Simulation summary

Crystal	Case	Functional	Remark	EB(Hf 4f7/2) (adsorbate-free surface E_vac = 0, calibrated to one experimental line) [eV]
hydroxylated (-111) face of monoclinic-phase HfO2 bearing 2.3 terminal and 2.3 bridging OH groups per square nanometer	surface Hf atom (bonded to 6 O, and to N of the adsorbate; 1.8 Å below the adsorbate-free surface's top heavy atom; one of 2 alike) beside reacted Sn(NMe2)4 (turned into C8H25N4Sn (with H from the slab, on Hf and O)), surface concentration Γ = 0.76 nm⁻²	HSE06 ΔSCF on r2SCAN+rVV10 geometries	its lab check passed, but had no case like this; its calibration, in a metal, may not carry over; other products may be lower; less sure for a transition metal in a compound	21.48